First-principles data

With r2SCAN meta-GGA, we obtain for Y5Ru4Pd in #123 an ε1 at 633 nm of -3.5 and an ε2 at 633 nm of 12.